According to r2SCAN, lithium niobate (LiNbO3) (space group R3c) (LiNbO3-type, (01-12)[0-111] shear, other stress components relaxed) has a length of the most stretched Nb–O bond at 15.8% shear strain of 2.442 angstrom, a length of the most stretched Nb–O bond at 16.6% shear strain of 2.481 angstrom, a length of the most stretched Nb–O bond at 17.5% shear strain of 2.531 angstrom, a length of the most stretched Nb–O bond at 17.9% shear strain of 2.566 angstrom, a length of the most stretched Nb–O bond at 18.4% shear strain of 2.611 angstrom and a length of the most stretched Nb–O bond at 19.2% shear strain of 2.722 angstrom.